DFT results

- CrMn7Si2B3 (Pmmn): r2SCAN shear modulus 117 GPa, E 283 GPa
- BeHgSi2As4 (I-4): G₀W₀@r2SCAN (with r2SCAN's spin-orbit coupling added) calculated Eg,dir − Eg (G0W0+SOC) 0.25 eV
- Rb3Mg2BrCl6 (I4/mmm): HSE06 calculated smallest direct gap 5.91 eV
- Na4P2Se6 (P-1): r2SCAN+rVV10 net magnetization 0.0 μB/atom
- Ta3NbMn4Co8Sb8 (C2): the study of a magnetic slab (r2SCAN) excess magnetic moment of the highest-moment element at the surface relative to the bulk -0.03 Bohr magnetons
- Zr5Sn4 (P63/mcm): r2SCAN crystallographic density Dx 7.69 g/cm3, signed distance to the hull of all other phases (positive above) -38 meV per atom, cohesive energy (E_coh) 5.23 eV/atom, total density of states (TDOS) at EF 0.48 per eV per atom
- Ag2UW2O10(001) (Pnma): r2SCAN specific surface energy 0.4 J/m²
- Cs3Al2H3F6(01-12) (R-3c): band alignment in G0W0 (on r2SCAN's bands) G₀W₀ ionization energy (IE) of the lowest-energy facet 8.24 eV, E_vac − E_CBM (G0W0, most stable face) -0.50 eV
- RbBaCaTeO5F (P4/nmm): derived from HSE06, and from the study of self-trapping (r2SCAN, with the carrier's self-interaction removed), with any spin-orbit correction calculated energy gap, corrected for any spin-orbit coupling, minus the depth of the self-trapped electron state below the CBM 1.47 eV
- YAlO3 (Pbcm): r2SCAN crystallographic density Dx 5.37 g/cm3, signed distance to the hull of all other phases (positive above) 17 meV per atom [experiment: YAlO3 (orthorhombic, Pnma): density 5.35 g/cm³ (single crystal, undoped)]
- WPt3(001) (Cm): r2SCAN specific surface energy 2.3 J/m²
- Pa3P4(321) (I-43d): r2SCAN specific surface energy 1.4 J/m²
- Fe6Ga(10-17) (R-3m): r2SCAN specific surface energy 2.2 J/m²
- CsTi9Sn3Bi4 (P-6m2): r2SCAN+rVV10 ΔHf -0.3 eV/atom
- YNiIn2 (Cmcm): r2SCAN crystallographic density Dx 7.58 g/cm3, signed distance to the hull of all other phases (positive above) -19 meV per atom, cohesive energy (E_coh) 3.92 eV/atom, total density of states (TDOS) at EF 0.35 per eV per atom
- Co2Al3Te8 (P-3m1): r2SCAN+rVV10 volume 28 Å³ per atom